Calculated properties

Nb2Re2S3Se5 in P3m1, #156 / PBE+D3(BJ) / density of states within about 0.4 eV of the Fermi level: 0.767 states/eV per atom
LaPtSn in Pnma, #62, at the lattice parameters of CePtSn / PBEsol / density of states within about 0.4 eV of the Fermi level: 0.607 states/eV per atom
LiMn2S4 in Fd-3m, #227 / r2SCAN (remark: doubtful) / density of states within about 0.4 eV of the Fermi level: 0.390 states/eV per atom / spin polarisation near the Fermi level: 77.07 %
Th2Sb2SeS in P21/m, #11, under an applied pressure of 3 GPa / SCAN / density of states within about 0.4 eV of the Fermi level: 0.496 states/eV per atom